First-principles data

Q: What does DFT (r2SCAN) give for Au6 Cu5 Ga1 (No. 71)?
A: The ħω_p is 7.81 eV, the RMS Fermi velocity is 10.9 ×10⁵ m/s, the resistivity–mean free path product (ρλ) is 8.99 ×10⁻¹⁶ Ω m², the minimum plasma frequency is 7.78 eV, the ωp,max is 7.85 eV and the ρλ product along the best axis is 8.82 ×10⁻¹⁶ Ω m².

Task: estimate the DFT (r2SCAN) result for Co1 La2 Rh1 Si4 (No. 38).
Answer: ħω_p 2.80 eV, RMS Fermi velocity 3.32 ×10⁵ m/s, resistivity–mean free path product (ρλ) 23.7 ×10⁻¹⁶ Ω m², minimum plasma frequency 2.40 eV, ωp,max 3.03 eV and ρλ product along the best axis 21.6 ×10⁻¹⁶ Ω m²

Q: What does DFT (r2SCAN) give for Ir2 Sc2 Zn1 (No. 71)?
A: The ħω_p is 4.09 eV, the RMS Fermi velocity is 4.69 ×10⁵ m/s, the resistivity–mean free path product (ρλ) is 14.5 ×10⁻¹⁶ Ω m², the minimum plasma frequency is 3.14 eV, the ωp,max is 5.26 eV and the ρλ product along the best axis is 9.09 ×10⁻¹⁶ Ω m².

Q: What does DFT (r2SCAN) give for Ca3 Sr1 Zn2 (No. 99)?
A: The ħω_p is 4.05 eV, the RMS Fermi velocity is 5.06 ×10⁵ m/s, the resistivity–mean free path product (ρλ) is 17.4 ×10⁻¹⁶ Ω m², the minimum plasma frequency is 3.88 eV, the ωp,max is 4.13 eV and the ρλ product along the best axis is 16.7 ×10⁻¹⁶ Ω m².